Compound	Space group	Case	Functional	Strain normal to the (001) plane [%]
Ta2WRu9	P4/mmm	+0.5% biaxial strain in the (001) plane	PBEsol	-0.514
calcium fluoride	P4₂/mnm, No. 136	+1.2% (001) biaxial strain	PBE	-0.826
GaIn₂As₃	I4̄m2, No. 119	-0.8% (001) biaxial strain	PBE	0.793
tetragonal germanium dioxide	-	+3% (001) biaxial strain	PBE	-1.600